First-principles data

r2SCAN+rVV10//rev-vdW-DF2 run on surface reaction NHN_ads → N2_ads + H_ads on single-crystal Rh(111) (remark: not checked against measurements; the slab's lower magnetic state isn't used) finished: ΔE_rxn (species adsorbed separately) = -1.15 eV
ωB97M-V//r2SCAN+rVV10 run on a-HfO2 with a surface OH coverage of 6.7 per nm², reaction O-H* + Si(nPr)(OMe)3 → O-Si(nPr)(OMe)2* + MeOH (Si(nPr)(OMe)3 = trimethoxy(propyl)silane), 1.19 nm² cell (remark: not checked against measurements; one patch of a glass that a learned potential made; other bonds change too) finished: energy change of reaction from isolated reactants to adsorbed products = -1.66 eV, energy of the separated products relative to the separated reactants = -0.83 eV, by-product desorption energy = 0.83 eV
optB88-vdW//r2SCAN+rVV10 run on a-Al2O3 with a surface OH coverage of 7.2 per nm², reaction WF6 → WF5* + F*, 1.11 nm² cell (remark: not checked against measurements; one patch of a glass that a learned potential made; other bonds change too; the slab has a lower form) finished: energy change of reaction from isolated reactants to adsorbed products = -1.47 eV
optB88-vdW//r2SCAN+rVV10 run on pristine W(110), reaction HfCp(NMe2)3 → C11H22HfN3* + H* (by C-H scission; HfCp(NMe2)3 = (cyclopentadienyl)tris(dimethylamido)hafnium) at a full inhibitor layer of benzaldehyde (bound by benzaldehyde → C7H5O* + ½ H2; 2.0 per nm²), 1.48 nm² cell (remark: not checked against measurements; a product has no bond to the surface, and might desorb) finished: energy change of reaction from isolated reactants to adsorbed products = -0.61 eV
r2SCAN+rVV10//rev-vdW-DF2 run on step in which surface-bound Al(N(CH3)2)3 and TiBr4 react to leave Al(N(CH3)2)3Br and TiBr3 bound to the aluminum-terminated (110) face of gamma-TiAl (remark: this method puts whole depositions too far uphill; the energy of spin polarization is rev-vdW-DF2's; the slab's lower magnetic state isn't used) finished: ΔE_rxn (species adsorbed separately) = 0.32 eV
r2SCAN+rVV10//rev-vdW-DF2 run on the reaction CH3CCH* → CH2CCH* + H* on Cu(111) (remark: not checked against measurements) finished: ΔE_rxn (species adsorbed separately) = 0.66 eV
optB88-vdW//rev-vdW-DF2 run on splitting of adsorbed SiHCl2 into adsorbed SiHCl and one chlorine adatom on the silicon-terminated (10-11) plane of hexagonal MoSi2 (remark: not checked against measurements) finished: ΔE_rxn (species adsorbed separately) = -0.73 eV
r2SCAN+rVV10 run on otherwise H-passivated Ge(001)-2×1 surface, reaction Ga(CH3)2* + H* → GaCH3* + CH4(g) (elimination from an adsorbed fragment; the group's CH3 leaves with the other site's H) at neighbouring atoms of two dimers in one row (Ge-Ga(CH3)2 and Ge-H), 2.56 nm² cell (remark: not checked against measurements) finished: reaction energy including product desorption = 0.14 eV, reaction energy, final state = products on the surface before desorption = 0.12 eV, product desorption energy = 0.02 eV
rev-vdW-DF2 run on Ru(CH2CHCH)(ads) → Ru(ads) + CH2CHCH(ads) on Ru(0001) (remark: this method puts whole depositions too far uphill) finished: ΔE_rxn (species adsorbed separately) = -0.15 eV
rev-vdW-DF2 run on the reaction CH3NC(CH3)NCH2* → CH3NC(CH3)NCH* + H* on Al/Rh-terminated RhAl(110) (remark: not checked against measurements) finished: ΔE_rxn (species adsorbed separately) = 0.12 eV
r2SCAN+rVV10//rev-vdW-DF2 run on the reaction cyclo[C(CH2CH3)CH2CH2CH2CH]* → cyclo[C(CH2CH3)CH2CH2CHCH]* + H* on Al/Ni-terminated NiAl(110) (remark: not checked against measurements) finished: ΔE_rxn (species adsorbed separately) = 0.49 eV
r2SCAN+rVV10//rev-vdW-DF2 run on bond scission in Ta(HBr)NBr4* to give TaNBr4* and HBr* on the N-terminated ε-TaN(10-11) slab (remark: this method puts whole depositions too far uphill) finished: ΔE_rxn (species adsorbed separately) = -2.16 eV
RPBE//rev-vdW-DF2 run on CCCHCHCCC* dissociation into CCHCHCC* and C2* on Mo(110) (remark: not checked against measurements) finished: ΔE_rxn (species adsorbed separately) = -0.58 eV
rev-vdW-DF2 run on Ir(CH2CHCH2)* + O* → Ir(CH2CCH2)* + OH* on Ir(211) (remark: this method puts whole depositions too far uphill) finished: ΔE_rxn (species adsorbed separately) = 0.11 eV
r2SCAN+rVV10 run on a-SiO2 with a surface OH coverage of 4.1 per nm², reaction O-H* + Hf(NEtMe)4 → O-Hf(NEtMe)3* + HNEtMe (Hf(NEtMe)4 = tetrakis(ethylmethylamido)hafnium) at a full inhibitor layer of (dimethylamino)trimethylsilane (bound by SiMe3(NMe2) + H* → SiC3H9* + C2H7N; 2.8 per nm²), less one molecule per cell,, 1.45 nm² cell (remark: not checked against measurements; one patch of a glass that a learned potential made; the slab has a lower form) finished: energy change of reaction from isolated reactants to adsorbed products = -1.74 eV, energy of the separated products relative to the separated reactants = -0.96 eV
rev-vdW-DF2 on r2SCAN+rVV10 geometries run on Y2O3 in the amorphous state, reaction Y-O + H2O → Y-OH + H-O of one molecule with one Y-O bond, at one 2.27 Å bond picked for a low product and as typical, with the attacked Y bonded to 7 O, and the leaving O to 4 Y at angles of 93°, 123° and 133° to the bond (remark: the same calculation in r2SCAN+rVV10 missed its lab check on reaction energies; a learned potential made the glass; other bonds change too; the search is unsure in glasses with a metal; the attacked bond doesn't fully break) finished: E(product) − E(empty glass) − E(free molecule) = -1.32 eV
r2SCAN+rVV10//rev-vdW-DF2 run on reaction acac* → CH3CCHC(CH3)O* + O* on Al/Ir-terminated IrAl(110), acac: acetylacetonate (remark: not checked against measurements) finished: ΔE_rxn (species adsorbed separately) = -0.30 eV
rev-vdW-DF2 run on reaction Ti(N(CH3)2)Cl* → Ti(N(CH3)2)* + Cl* on Si-terminated C49-TiSi2(021) (axes a < c < b) (remark: this method puts whole depositions too far uphill) finished: ΔE_rxn (species adsorbed separately) = 0.22 eV
r2SCAN+rVV10//rev-vdW-DF2 run on Al(CH3)Cl_ads → Al(CH3)_ads + Cl_ads on aluminum-terminated Al3Ta(110) (remark: this method puts whole depositions too far uphill) finished: ΔE_rxn (species adsorbed separately) = 0.54 eV
optB88-vdW//r2SCAN+rVV10 run on clean TiN (100) facet, reaction [C4H9S]* + W(CO)6 → [C4H9S]W(CO)5* + CO at a full inhibitor layer of butanethiol (bound by BuSH → C4H9S* + ½ H2; 5.6 per nm²), less one molecule per cell,, 1.78 nm² cell (remark: not checked against measurements; other bonds change too; the reference layer relaxed to a lower form) finished: energy change of reaction from isolated reactants to adsorbed products = 1.67 eV
RPBE//rev-vdW-DF2 run on *NH3 + *Cl → *NH2 + *HCl on the mixed Co/Si-terminated CoSi(100) surface (remark: not checked against measurements) finished: ΔE_rxn (species adsorbed separately) = 1.01 eV
rev-vdW-DF2 run on decomposition of surface-bound CH2C(CH)CCH to CH2C(C)CCH* and H* on Ru/Si-terminated CsCl-type RuSi (110) (remark: not checked against measurements) finished: ΔE_rxn (species adsorbed separately) = 0.64 eV
r2SCAN+rVV10//rev-vdW-DF2 run on reaction BOCH(CH2N(CH3)2)(CH3)* → dmap* + B* on Ni(111), dmap: 1-dimethylamino-2-propoxide (remark: not checked against measurements) finished: ΔE_rxn (species adsorbed separately) = 0.98 eV
optB88-vdW//rev-vdW-DF2 run on the reaction Si2Cl6* → SiCl2SiCl3* + Cl* on Si-terminated CoSi2(111) precovered with 2.0 Co(Cp) per nm², 1.49 nm² cell (remark: not checked against measurements) finished: ΔE_rxn (species adsorbed separately) = -1.56 eV
r2SCAN+rVV10 run on H/Si(110) at a coverage of one H on every top-layer Si atom, etch step (*Si)(*SiH)SiF2 + H2O2(g) → (*Si)SiF2(OH) + *SiH(OH) (H2O2 breaking the Si-Si chain bond; once the site has reacted with 1 HF), 1.25 nm² cell (remark: not checked against measurements) finished: ΔE_rxn from isolated reactants to product = -4.92 eV, E(product) − E(separated reactants) at the best site found = -5.01 eV
optB88-vdW//rev-vdW-DF2 run on CHCHCHCCH(ads) → CHCHCH(ads) + CHC(ads) on mixed-terminated (Hf/N) HfN(100) (remark: not checked against measurements; the program warned about an electronic state) finished: ΔE_rxn (species adsorbed separately) = 0.33 eV
PBE0-D3(BJ) on r2SCAN+rVV10 geometries run on amorphous SiCN:H with a hydrogen content of 39 at.% (simulation cell Si36N22C28H54), reaction Si-CH3 + HF → Si-F + CH4 of one molecule with one Si-CH3 bond, at one 1.85 Å bond picked for a low product, with the attacked Si bonded to 2 N and 2 C, and the leaving C to 3 H and 1 Si at angles of 108°, 110° and 114° to the bond (remark: the same calculation in r2SCAN+rVV10 missed its lab check on reaction energies; the glass is a bond-switching model) finished: final-state energy relative to the free reactant molecule and pristine glass (by-product in the gas phase, negative if exoergic) = -1.95 eV
r2SCAN+rVV10//rev-vdW-DF2 run on SiF2I_ads → SiF2_ads + I_ads on silicon-terminated NiSi2(111) (remark: not checked against measurements) finished: ΔE_rxn (species adsorbed separately) = 0.09 eV
r2SCAN+rVV10//rev-vdW-DF2 run on reaction Mo(N(CH3)2)4(NH)* → Mo(HN(CH3)2)(N(CH3)2)3N* on Mo/N-terminated β-Mo2N(001) (remark: this method puts whole depositions too far uphill) finished: ΔE_rxn (species adsorbed separately) = 0.37 eV
r2SCAN+rVV10 run on Si0.5Ge0.5(100)-(2×1), with one H on each dimer atom, etch step (*Ge)(*GeH)(*Si)SiH + F2(g) → (*Ge)(*Si)SiHF + *GeHF (F2 breaking the Si-Ge dimer bond), at a site where one Si atom starts bonded to H at 1.49, Si at 2.36, Ge at 2.40, Ge at 2.45 Å, 1.22 nm² cell (remark: not checked against measurements; one random arrangement of the alloy) finished: reaction energy referenced to the separated reactants = -7.13 eV, best-site reaction energy, ΔEr, with the separated reactants as the zero of energy = -7.21 eV
ωB97M-V//r2SCAN+rVV10 run on β-Si3N4(0001) with 6.0 NH2 and 6.0 NH per nm², etch step (*N)SiF3 + PF5(g) → *N(PF4) + SiF4(g) (PF5 breaking the last Si-N back bond; once the site has reacted with 2 HF; the site also has a dative bond), 1.50 nm² cell (remark: not checked against measurements; other bonds change too; the by-product is still bonded; the reference surface relaxed to a lower form) finished: reaction energy before product desorption, relative to the separated reactants = 0.00 eV, E_des of the gaseous product = -0.11 eV
r2SCAN+rVV10//rev-vdW-DF2 run on the reaction SiFI2* → SiI2* + F* on Si-terminated MnP-type RhSi(011) (axes b < a < c) (remark: not checked against measurements) finished: ΔE_rxn (species adsorbed separately) = -0.53 eV